Within r2SCANh, Ba4Sb2Te [I-42d] is found to have a cell volume per atom of 42 Å3/atom.
AlTiO₂(AsO₄) [No. 5] was studied in HSE, where its calculated direct band gap equals 4.71 eV, its calculated band-gap energy (incl. SOC) equals 4.65 eV, its density equals 3.57 g/cc and its formation energy ΔEcp relative to the most competing phases equals 56 meV/atom.